An Al atom (in C6H19AlN3; bonded to 3 N, and to Si of the surface) of reacted Al(NMe2)3 (turned into C6H19AlN3 (with H from the slab, on Si)) on Si(100)-(2×1), with one H on each dimer atom (coverage 0.85 per nm²) was studied in PBEsol ΔSCF on r2SCAN+rVV10 geometries (remark: not checked against measurements; other products may be lower), where its core-level Al 2p3/2 binding-energy shift (relative to Al bonded to 3 N in gaseous Al(NMe2)3) equals -1.15 eV.
Within r2SCAN-D4/SMD//B3LYP-D4, the wet-etch step in which HF and H₃O⁺ in water jointly break the Si-O bond of the SiO₂ cluster model Si(OH)₃-OSiF₃ (explicit solvation by 3 extra waters, 1 molar etchant in preassociated form, associative channel) (remark: this method missed its lab check) is found to have a Gibbs free energy barrier at 25 °C (largest rise from the reactants or any preceding minimum) of 44.7 kJ mol⁻¹ and a base-10 logarithm of the per-bond Eyring rate in s⁻¹ at 25 °C and a pre-associated etchant concentration of 1 mol L⁻¹ of 5.0.
the gas-phase reaction Hf(NMe2)2 → Hf(NMe2) + NMe2 was studied in a collision-limit estimate on PBE0-D3(BJ) (remark: not checked against measurements), where its log₁₀ of the upper-bound high-pressure-limit rate coefficient in s⁻¹ at 200 °C equals -22.1, its log₁₀ of the upper-bound high-pressure-limit rate coefficient in s⁻¹ at 300 °C equals -14.8 and its log₁₀ of the upper-bound high-pressure-limit rate coefficient in s⁻¹ at 400 °C equals -9.7.
(benzene)(1,3-cyclohexadiene)ruthenium adsorbed on diamond(100)-(2×1), with one H on each dimer atom (adsorbed without dissociation, 0.99/nm²) was studied in RPBE-D3//r2SCAN+rVV10 (remark: not checked against measurements), where its E_ad (negative values indicate attraction to the surface) equals -0.55 eV.
Within r2SCAN on r2SCAN+rVV10 geometries, a Ru atom (bonded to 10 C) of intact adsorbed RuCp2 on hydroxylated monoclinic HfO2(-111), with 2.3 terminal OH and 2.3 bridging OH per nm² (coverage 0.76 per nm²) is found to have a Bader charge on Ru in the ground state of 0.61 e, a Bader charge on core-ionised Ru, counting the hole's positive charge of 0.38 e and a number of electrons gained by the adsorbate on core-hole formation from Bader analysis, which overestimates the charge transfer of 0.09.
Within GGA-PBEsol, Ge-substituted Pca2₁ ZrO₂, 6.25% of cation sites ((111)-oriented film at +2% epitaxial strain, biaxial, one Zr₃₀Ge₂O₆₄ special quasirandom structure, uniform switching through the Pbcm phase, oxygen ions passing through the cation planes) (remark: the same calculation in r2SCAN+rVV10 missed its lab check; the polar phase is strongly distorted; real films switch at far lower fields) is found to have an intrinsic coercive field for forward switching, from the steepest slope of the energy path of 18.9 MV/cm and an E_c (intrinsic, max. path slope, backward) of 16.6 MV/cm.
Within PBEsol ΔSCF on r2SCAN+rVV10 geometries, a C atom (bonded to H, 2 C and Pt; one of 2 alike) of intact adsorbed Pt(MeCp)Me3 on clean Ru(0001) surface (coverage 0.99 × 10¹⁴ cm⁻²) (remark: not checked against measurements; partly dissociated, with a bond stretched by over 18%; at best metastable, as a reacted form is lower) is found to have a core-level C 1s binding-energy shift (relative to C bonded to H, 2 C and Pt in gaseous Pt(MeCp)Me3, 1.41, 1.43 and 2.33 Å from its heavy neighbours, after adding the adsorbate-free surface's work function) of -0.81 eV.
Within HSE06 on r2SCAN geometries, an O atom (neighbours Ga at 1.84 Å (which has 3 O), Ga at 1.88 Å (4 O), Ga at 2.01 Å (5 O); 3.0 Å from the defect) at an O vacancy (charge +1; the missing O was bonded to 3 Ga; nearest metals Ga at 2.0 Å, Ga at 2.1 Å, Ga at 2.4 Å, Ga at 2.8 Å and Ga at 3.3 Å) in amorphous In-Ga oxide (In:Ga = 1:2) (remark: a learned potential made the glass; this form is never the stable one in HSE06) is found to have a s-projected atomic spin population (PAW sphere) of 0.005 electrons and a p-projected spin density integrated over the atomic PAW sphere of 0.038 electrons.
an isolated Cs⁰–W⁰ atom pair (lowest electronic state found, relative to the separated-atom limit) was studied in scalar-relativistic ωB97M-V (remark: not checked against measurements), where its interatomic potential energy U(r) at r = 0.9 Å equals 503.4 eV, its interatomic potential energy U(r) at r = 1 Å equals 323.0 eV and its interatomic potential energy U(r) at r = 1.1 Å equals 210.7 eV.
A C atom (bonded to F and 2 C, and to Co of the surface) of intact adsorbed hexafluorobutadiene on bare Co(0001) (coverage 1.19 per nm²) was studied in r2SCAN on r2SCAN+rVV10 geometries, where its Bader charge on C in the ground state equals 0.50 e, its Bader charge on core-ionised C, counting the hole's positive charge equals -0.55 e and its number of electrons gained by the adsorbate on core-hole formation from Bader analysis, which overestimates the charge transfer equals 0.97.
The Ga(In) defect in c-In₂O₃ (In position of site symmetry S₆, defect charge +2, defect density 1E20/cm³, electron-phonon scattering not included) was studied in PBEsol (partly with r2SCAN force constants) + T-matrix and Boltzmann transport (remark: the same calculation in r2SCAN missed its lab check on dopants that give free carriers; the defect's scattering is probably a little low; rough, as an atom is too loosely held to be harmonic), where its thermal conductivity (lattice part, 200 K) equals 12.8 W/m-K, its thermal conductivity (lattice part, 400 K) equals 6.95 W/m-K and its thermal conductivity (lattice part, 600 K) equals 5.03 W/m-K.
The Si(Ga)-N(O) associate in InGaZnO₄ in P2/m, monoclinic (Ga and Zn ordered in rows, charge +1, C1 symmetry, atom: the defect's N, with 1 Si, 1 Ga and 1 Zn as neighbours) was studied in r²SCAN, where its Einstein frequency along the stiffest axis (all other atoms fixed) equals 709 cm^-1, its middle principal Einstein frequency of the atom with the rest of the lattice held fixed equals 520 cm^-1 and its lowest principal Einstein frequency of the atom with the rest of the lattice held fixed equals 399 cm^-1.
An O atom (bonded to 1 Ga and 2 Zn; to 1 In, 1 Ga and 2 Zn without the defect; 2.58 Å from the defect) at interstitial H (charge -1; as H on metal; nearest metals Ga at 1.6 Å, Zn at 1.9 Å, Ga at 2.5 Å, Zn at 3.2 Å and Zn at 3.5 Å) in amorphous mixed oxide of indium, gallium and zinc in the atomic proportions 1:3:6 was studied in LAK on r2SCAN geometries (remark: such values missed their lab check; a learned potential made the glass; usually not the lowest form at this charge), where its ¹⁷O quadrupole coupling constant (C_Q) equals 3.37 MHz.
Pd3S in Cmcm (r2SCAN structure, axes b < c < a) was studied in r2SCAN + Boltzmann transport with a constant relaxation time (remark: this method missed its lab check on Hall coefficients for a constant mean free path; the mean Hall coefficient's sign depends on the scattering that is assumed; so anisotropic that a polycrystal's value can lie far from the mean), where its normal Hall coefficient at 295 K (low field along a, negative for n-type conduction) equals -12.7 ×10⁻¹⁰ m³/C, its 295 K ordinary Hall coeff. (low field, B along b, − for electrons, + for holes) equals -0.153 ×10⁻¹⁰ m³/C, its ordinary weak-field Hall coefficient at 295 K with the field along the c axis (negative for electron-like carriers) equals -0.934 ×10⁻¹⁰ m³/C and its direction-averaged ordinary low-field Hall coefficient R_H at 295 K (negative for electrons) equals -4.59 ×10⁻¹⁰ m³/C.
Within ωB97M-V//ωB97X-D3(BJ), the gas-phase reaction Hf(CH3)2Cp2 + SiH3OH → Hf(OSiH3)(CH3)Cp2 + CH4 (second reactant: a molecular model of a lone silanol, in its smallest model; surface modeled: silica) (remark: not checked against measurements) is found to have a singlet TS enthalpy relative to isolated reactants (T = 298 K) of 13.5 kJ mol⁻¹.
The Cᵢ defect in Ni₃Al in Pm3̄m, cubic (lowest-energy site, C coordinated by 6 Ni, relative to C in diamond) was studied in PBEsol on rescaled r2SCAN geometries (remark: not checked against measurements; run without spin, though r2SCAN would give the crystal moments), where its solution energy without ZPE correction equals -0.57 eV.
Within ωB97M-V//ωB97X-D3(BJ), ion-pair dissociation of gaseous ZnCl into Zn⁺ and Cl⁻ by electron impact (remark: not checked against measurements) is found to have a reaction threshold energy from thermochemistry at 0 K of 7.97 eV.
gaseous ZnMe(OEt) (name: ethoxo(methyl)zinc) was studied in CCSD(T)//ωB97X-D3(BJ) (remark: not checked against measurements; the ion is at best metastable), where its electron affinity (adiabatic) equals -0.15 eV and its anion vertical electron detachment energy (VEDE) equals 0.75 eV.
The Hᵢ-As(Si) associate in quartz (SiO₂) in P3₂21, trigonal (charge +1, spin 1/2, about C1 symmetry, nucleus: Si with 4 O at 1.60 to 1.65 Å, 3.19 Å from the atom with the most spin) was studied in PBEsol on HSE06 geometries (remark: this charge is never the stable one), where its net spin within the atom's Voronoi cell equals 0.006 electrons.
The etch step *IrF3 + *F → IrF4(g) (the Ir is an adatom, and takes F from the terrace) on Ir(111) at a terrace loading of 3.9 F/nm² (1.02 nm^2 surface supercell) was studied in r2SCAN+rVV10 (remark: a structure isn't fully relaxed), where its ΔZPE of the barrier equals -0.02 eV.
Within ωB97M-V//PBE0-D3(BJ), the gas-phase reaction NbH(OEt)4 → Nb(OEt)3 + EtOH (remark: not checked against measurements; the saddle lies below the separated products) is found to have a ΔH‡ (298 K), one step of 198.1 kJ mol⁻¹, a Gibbs free energy of activation at 298 K and 1 bar (one step) of 195 kJ mol⁻¹, a Gibbs free energy of activation at 500 K and 1 bar (one step) of 194 kJ mol⁻¹ and a Gibbs free energy of activation at 700 K and 1 bar (one step) of 193 kJ mol⁻¹.
Within r²SCAN, the W(Ru) defect in RuAl in Pm3̄m, cubic (remark: not checked against measurements) is found to have a dissolution energy of W with elemental bulk W and Ru as reference states of 1.41 eV.
an isolated Be⁰–Bi⁰ atom pair (lowest electronic state found, unrestricted calculation) was studied in scalar-relativistic r2SCAN, where its ⟨S²⟩ value at R = 0.15 Å equals 0.75, its ⟨S²⟩ value at R = 0.2 Å equals 0.75, its ⟨S²⟩ value at R = 0.25 Å equals 0.75, its ⟨S²⟩ value at R = 0.3 Å equals 0.75, its ⟨S²⟩ value at R = 0.35 Å equals 0.75 and its ⟨S²⟩ value at R = 0.4 Å equals 0.75.
Tetrakis(dimethylamido)hafnium adsorbed on a full inhibitor layer of butylphosphonic acid (bound by BuPO3H2 + OH* → PC4H10O3* + H2O; 4.7 per nm²), less one molecule per cell, on amorphous Ta₂O₅ with 4.7×10¹⁴ OH/cm² (simulation cell cross-section 1.27 nm²) was studied in transition-state theory on r2SCAN+rVV10 (remark: not checked against measurements; one patch of a glass that a learned potential made; the reference layer relaxed to a lower form; the slab has a lower form; with estimated vibrations), where its Arrhenius E_des for intact molecular desorption at 250 °C equals 0.79 eV, its log10 of the desorption prefactor of the molecularly adsorbed species in s⁻¹ at 250 °C equals 19.1, its log10 of the first-order rate constant for molecular desorption in s⁻¹ at 150 °C equals 9.7, its log10 of the first-order rate constant for molecular desorption in s⁻¹ at 250 °C equals 11.5 and its log10 of the first-order rate constant for molecular desorption in s⁻¹ at 350 °C equals 12.7.